Cu(100) (clean surface), surface Cu atom (bonded to 8 Cu, and to N of the adsorbate; 0.2 Å above the adsorbate-free surface's top heavy atom; one of 2 alike) beside the adsorbed product of the step SiMe3(NMe2) → SiMe3* + NMe2*, areal coverage of 0.99 per square nanometer; PBEsol ΔSCF on r2SCAN+rVV10 geometries (remark: its lab check passed, but had no case like this; the product may have lower forms); Fermi-referenced Cu 2p3/2 XPS binding energy calibrated to a single measured peak: 932.40 eV; Cu 2p3/2 BE shift from the substrate signal: -0.42 eV